formula  case  method  remark  leading-edge position of the O K-edge XAS at σ_abs = 0.25 Mb [eV]  E_centroid (O K-edge XAS, 528–548 eV) [eV]  O K-edge XAS peak position (1st of 2 peaks) [eV]  absorption peak position E_peak at the O K edge (peak 2 of 2) [eV]
amorphous InGaZnO4  O atom (neighbours Ga at 1.81 Å (which has 4 O), Zn at 1.93 Å (4 O), Zn at 2.00 Å (4 O)), pristine, quenched model 7, 1 eV broadening, energies calibrated against the measured ZnO peak  LAK with a full core hole on r²SCAN geometries  such values missed their lab check; a learned potential made the glass  532.11  538.53  534.2  545.3